{"formula": "adsorbed IrCl(CO)3 on Ir(111) with preadsorbed CO at 5.8 per nm²", "case": "in-plane cell area 1.03 nm²", "xc": "RPBE//rev-vdW-DF2", "remark": "the same calculation in rev-vdW-DF2 missed its lab check on clean surfaces; the layer rearranges into a higher form than its reference, and a lower one may exist; it may split as it lands", "change in adsorbate binding energy from the clean surface (positive = weakened, negative = strengthened) [eV]": 1.64}
{"formula": "atomic H on I-precovered Mo(321) (5.4 I/nm²)", "case": "in-plane cell area 1.11 nm²", "xc": "rev-vdW-DF2", "remark": "this method missed its lab check on clean surfaces", "energy of formation from H2(g) [eV]": -0.55, "change in adsorbate binding energy from the clean surface (positive = weakened, negative = strengthened) [eV]": 0.22}
{"formula": "m-HfO2(001) on a-SiO2", "case": "O vacancy (charge +2; 2.0 Å into the amorphous SiO2 from the interface; nearest its centre are O at 1.9 Å, O at 2.5 Å and Si at 2.6 Å) in a stack", "xc": "PBEsol on HSE06 geometries", "remark": "atoms' shifts narrowly missed their lab check; one small model of the interface; atoms move off their sites", "initial-state O 1s XPS shift produced by the defect at a single atomic site 1.9 Å from its center [eV]": 0.56, "initial-state O 1s XPS shift produced by the defect at a single atomic site 2.5 Å from its center [eV]": 1.79, "initial-state Si 2p XPS shift produced by the defect at a single atomic site 2.6 Å from its center [eV]": 0.84, "initial-state contribution to the defect-induced O 1s binding-energy shift ΔEB of an individual atom 3.0 Å from the defect center (algebraically lower of 2 distinct shifts at that distance) [eV]": 0.11, "initial-state O 1s core-level shift (CLS) in binding energy due to the defect for a single atom at 3.0 Å from its centre (higher in value of 2 inequivalent sites there) [eV]": 1.28, "initial-state O 1s XPS shift produced by the defect at a single atomic site 3.1 Å from its center [eV]": 1.50}
{"formula": "gas-phase dissociative electron attachment e⁻ + TeCl(OSiMe3) → Te(OSiMe3)⁻ + Cl", "xc": "PBE0-D3(BJ)//ωB97X-D3(BJ)", "remark": "not checked against measurements", "0 K thermochemical threshold energy [eV]": 0.80}
{"formula": "Se-doped GaAlAs2 (P-4m2, 3.12% of As sites substituted, 6.8×10²⁰ cm⁻³)", "case": "neutral dopants arranged periodically in an ordered alloy, fixed undoped r2SCAN cell, without spin-orbit interaction", "xc": "TASK on r²SCAN geometries", "remark": "the same calculation in HSE06 missed its lab check", "calculated doped-minus-undoped band gap difference using the host-like band edges [eV]": -0.012}
{"formula": "(110) BaTiO3/BaSnO3 perovskite SL", "case": "2 and 2 cation planes in turn, stress-free, space group Pma2", "xc": "r²SCAN+rVV10", "remark": "not checked against measurements", "Ti-site ECoN": 5.2, "maximum displacement d_max of Ti from its ideal site [Å]": 0.17, "average Sn–ligand bond length [Å]": 2.059, "d_min of Sn bonds [Å]": 2.051, "Sn-site ECoN": 6, "maximum displacement d_max of Sn from its ideal site [Å]": 0.05}
{"formula": "SiH2CH3* on Si-terminated tetragonal MoSi2(112) with Br* preadsorbed at 6.5 nm⁻²", "case": "in-plane cell area 1.24 nm²", "xc": "rev-vdW-DF2", "remark": "this method missed its lab check on clean surfaces; the surface itself rearranges; the layer rearranges into a higher form than its reference, and a lower one may exist; the layer has a lower arrangement that the search missed", "ΔE_form with CH4, SiH4 and H2 gases as the energy reference [eV]": 0.10, "change in adsorbate binding energy from the clean surface (positive = weakened, negative = strengthened) [eV]": 0.73}
{"formula": "a single Ir adatom on monolayer 1T-SnS2", "xc": "r²SCAN+rVV10", "remark": "this method missed its lab check on barriers", "minimum activation energy for surface diffusion by hopping [eV]": 2.419}
{"formula": "RhSi", "sg": "#62", "case": "Be_{Rh} defect", "xc": "optB86b-vdW on r²SCAN geometries", "remark": "not checked against measurements", "solution energy of Be relative to bulk Be and bulk Rh [eV]": 2.09}
{"formula": "host O atom near the a-SiO2/β-Ga2O3(-201) interface", "case": "1.0 Å into the β-Ga2O3 from interface 1, total charge +1, reaction: O-H → H on another O, sought towards the channel's middle", "xc": "r²SCAN + transition-state theory with a kT/h prefactor", "remark": "one path at one site in one model; not checked against measurements", "log10 of the forward rate constant (s⁻¹) from the ZPE-corrected barrier at 125 °C": -10.4, "log10 of the forward rate constant (s⁻¹) from the ZPE-corrected barrier at 400 °C": -0.7, "log10 of the ZPE-corrected reverse rate constant in s⁻¹ at 125 °C": -10.7, "log10 of the ZPE-corrected reverse rate constant in s⁻¹ at 400 °C": -0.8}
{"formula": "amorphous In-Ga-Zn oxide (In:Ga:Zn = 3:2:1)", "case": "O atom (bonded to 4 In; 3.11 Å from the defect) at interstitial H (charge -1; as H on metal; nearest metals Zn at 1.8 Å, In at 1.9 Å, Ga at 2.6 Å, Ga at 3.0 Å and In at 3.0 Å)", "xc": "HSE06 on r²SCAN geometries", "remark": "such values missed their lab check; a learned potential made the glass; usually not the lowest form at this charge", "C_Q(¹⁷O) [MHz]": 2.60}
{"formula": "an extra Mg atom in amorphous WSi2", "case": "relaxed from the largest voids, mean over sites", "xc": "PBEsol on r²SCAN geometries", "remark": "the same calculation in r2SCAN missed its lab check; a learned potential made the glass; other atoms move most in some hops; single hops understate the barrier to diffusion", "lowest single-hop migration barrier [eV]": 1.19, "solution energy at the saddle point of the lowest-barrier hop, relative to bulk Mg [eV]": 1.20}
{"formula": "decomposition of surface-bound CH3CH2I to surface-bound CH2CH2I and H on Ru(0001) with 9.8 coadsorbed CO per nm²", "case": "in-plane cell area 1.02 nm²", "xc": "rev-vdW-DF2", "remark": "this method missed its lab check on clean surfaces' barriers; an adsorbed state may be short-lived; only an estimate, as no saddle converged; further bonds break past the saddle", "Ea of the reverse step, with the products adsorbed apart as the reference [eV]": 0.40}
{"formula": "reaction Ta(HN(CH3)2)(N(CH3)2)2(NH)* → Ta(N(CH3)2)2(NH)* + HN(CH3)2* on N-terminated ε-TaN(10-11)", "xc": "harmonic transition-state theory on r²SCAN+rVV10//rev-vdW-DF2", "remark": "the same calculation in rev-vdW-DF2 missed its lab check on barriers", "decadic logarithm of the forward rate coefficient in s⁻¹ at 200 °C": 10.3, "decadic logarithm of the forward rate coefficient in s⁻¹ at 300 °C": 11.1, "decadic logarithm of the forward rate coefficient in s⁻¹ at 400 °C": 11.7, "log10(k_rev/s⁻¹) at 300 °C, per site at unit coverages": -0.7}
{"formula": "In-Zn-O in the amorphous phase (In:Zn at. ratio 1:1)", "case": "In atom (with a share of the trapped electrons; neighbours O at 2.12, 2.22, 2.29 and 2.38 Å; nearest metal Zn at 2.84 Å; 1.95 Å from the defect) at an O vacancy with one H 3.6 Å away (charge -1; as H on metal; the missing O was bonded to 1 In and 3 Zn; the metals nearest to the vacant site are In at 2.0 Å, Zn at 2.1 Å, In at 2.4 Å, In at 2.6 Å and Zn at 3.1 Å)", "xc": "r²SCAN", "remark": "such values missed their lab check, which had only other elements; a learned potential made the glass; it may ionize in a larger cell; metals trap two of the electrons, and in HSE06 such forms are almost never as stable as charge +1", "C_Q (e²qQ/h) of ¹¹⁵In [MHz]": -228, "electric-field-gradient (EFG) asymmetry η": 0.47}
{"formula": "alpha-Al2O3", "sg": "#167", "case": "Cu_{i} defect, net charge: +2, unpaired electrons: 1", "xc": "HSE06", "interatomic separation r(Cu-Al) for the 2 Al atoms closest to Cu [Å]": 2.25, "force constant k of the Cu–Al stretch (2 nearest Al atoms) [eV/Å²]": 9.7}